According to r2SCAN+rVV10, the reaction Ru(tmm)(CO)3 → Ru(tmm)(CO)2* + CO (Ru(tmm)(CO)3 = tricarbonyl(trimethylenemethane)ruthenium) at a full inhibitor layer of bis(dimethylamino)dimethylsilane (bound by SiMe2(NMe2)2 + H* → SiC4H12N* + C2H7N; 2.0 per nm²), less one molecule per cell, on amorphous MoO3 slab with a surface OH density of 4.1 per nm², modeling the native oxide on molybdenum (A = 1.46 nm² per cell) (remark: not checked against measurements; one patch of a glass that a learned potential made) has a reaction energy from the separated reactants to the adsorbed products of 0.52 eV and an energy of the separated products relative to the separated reactants of 0.73 eV. At the HSE06-D3(BJ)//r2SCAN+rVV10 level, the reaction Ru(tmm)(CO)3 → Ru(tmm)(CO)2* + CO (Ru(tmm)(CO)3 = tricarbonyl(trimethylenemethane)ruthenium) on β-Si3N4(0001) (surface groups per nm²: 6.0 Si-H, 6.0 NH) (A = 1.50 nm² per cell) (remark: not checked against measurements) shows an energy of the separated products relative to the separated reactants of 0.97 eV. At the rev-vdW-DF2//r2SCAN+rVV10 level, the reaction Mo(CO)6 → MoC6O6* (in which its C bonds to the surface's N) on clean (100) surface of TiN (A = 1.16 nm² per cell) (remark: not checked against measurements) shows a reaction energy from the separated reactants to the adsorbed products of -0.99 eV. At the r2SCAN+rVV10 level, the reaction Ge-H* + MoF6 → Ge-MoF5* + HF on Si0.5Ge0.5(100)-(2×1), with one H on each dimer atom (1.22 nm² cell) (remark: not checked against measurements; one random arrangement of the alloy) shows a reaction energy from the separated reactants to the adsorbed products of 0.02 eV, an energy of the separated products relative to the separated reactants of 0.26 eV and an E_des of the gaseous product of 0.23 eV. According to optB88-vdW//r2SCAN+rVV10, the reaction Ge-H* + Hf(NMe2)4 → Ge-NMe2* + HfH(NMe2)3 (Hf(NMe2)4 = tetrakis(dimethylamido)hafnium) on H-capped germanium (100)-(2×1) surface, one H on each atom of the dimers (A = 1.28 nm² per cell) (remark: not checked against measurements) has a reaction energy from the separated reactants to the adsorbed products of -0.11 eV, an energy of the separated products relative to the separated reactants of 0.75 eV and an E_des of the gaseous product of 0.86 eV. According to ωB97M-V//r2SCAN+rVV10 with a CCSD(T) cluster correction, the reaction O-H* + Si(nBu)(OH)3 → O-Si(nBu)(OH)2* + H2O (Si(nBu)(OH)3 = butyltrihydroxysilane) on methylated amorphous SiO2 with 2.8 Si-CH3/nm² and 1.4 OH/nm² (model of SiOCH) (A = 1.45 nm² per cell) (remark: not checked against measurements; one patch of a glass that a learned potential made; the slab may have a lower form) has a reaction energy from the separated reactants to the adsorbed products of -0.82 eV, an energy of the separated products relative to the separated reactants of -0.56 eV and an E_des of the gaseous product of 0.26 eV. At the r2SCAN+rVV10 level, the reaction Si(NCO)4 → Si(NCO)3* + NCO* on bare Cu(111) (0.88 nm² cell) (remark: not checked against measurements) shows a reaction energy from the separated reactants to the adsorbed products of -1.02 eV. According to r2SCAN+rVV10, the reaction MoO2Cl2 → MoO2Cl* + Cl* at a full inhibitor layer of aniline (bound by aniline → C6H6N* + ½ H2; 3.9 per nm²) on distorted cubic TaN(100), bare (A = 1.54 nm² per cell) (remark: not checked against measurements; a surface atom is drawn up, over an unknown barrier; its electronic state is in doubt; the ideal slab's distortion is peculiar to this cell) has a reaction energy from the separated reactants to the adsorbed products of -1.41 eV.